Lu$_4$B$_3$C$_4$ [P2/m] by HSE06 (remark: doubtful: the cells may differ in a second way, such as a distortion that only some of them made, so their differences needn't come from the stated change) => density of states within about 0.4 eV of the Fermi level 0.136 states/eV per atom
TiMn2Al [Fm-3m], In substituting for Al, 1 in 8 by PBEsol (remark: doubtful) => density of states within about 0.4 eV of the Fermi level 0.730 states/eV per atom, spin polarisation near the Fermi level -74.52 %, net spin moment of the cell 23.64 μB, largest spin moment on one atom 1.802 μB